## slab model of the monoclinic ZrO2 (-111) surface (P21/c, free-standing, 6 cation layers), bare, doped with 1 Nb for Zr and 1 N for O per 44 Å² cell, dopants in the middle layers
r²SCAN on r²SCAN+rVV10 geometries results
remark: not checked against measurements
ΔE_sol for host + monoclinic NbON → Nb-doped host + monoclinic ZrO2: 0.532 eV per Nb
absolute value of the change in the vacuum potential jump on dopant incorporation: 0.06 eV